SnReS4 (space group Pmma, orthorhombic), two-dimensional (2D) nanosheet, 1-layer | r2SCAN+rVV10 | average distance from each atom to its closest neighbor 2.295 Å | thickness d from the bottommost to the topmost atom 9.262 Å | cell length a 3.151 Å | lattice parameter b 9.544 Å
triclinic CuWO4, rhodium substituting for copper (RhCu), 1/4 substitution | r2SCAN0 (remark: not the ground state) | total spin magnetic moment of the cell 2 μ_B | highest spin moment of any atom 0.835 μ_B
Sb3Se4 (space group R-3m, rhombohedral), two-dimensional (2D) nanosheet, 1-layer | r2SCAN+rVV10 (remark: doubtful) | workfunction 4.6 eV
NaSr2RuO6 (space group P2_1/c, monoclinic), neutral oxygen vacancy (VO) (site 2 of 3), relative to the pure elements, supercell of 40 atoms | SevenNet-0 (machine-learned potential) | formation enthalpy 0.2 eV